Calculated properties

According to r2SCAN meta-GGA, In1 O10 Tl3 Zr2 in P21/m has a density of 8.11 g/cm³, an energy above competing phases of 86 meV/atom and a cohesive energy of 5.00 eV/atom. At the r2SCAN meta-GGA level, Bi3 Mo4 O16 in Cc shows a density of 6.74 g/cm³, a cohesive energy of 5.11 eV/atom and a states at Fermi level of 0.129 per eV per atom. At the r2SCAN meta-GGA level, Ba2O(O2) in P4/nmm shows a density of 5.74 g/cm³ and a cohesive energy of 4.86 eV/atom. At the r²SCAN+rVV10 level, Pa1 Te3 in P21/m shows a density of 7.85 g/cm³, an energy above competing phases of -47 meV/atom, a cohesive energy of 4.48 eV/atom and a states at Fermi level of 0.21 per eV per atom.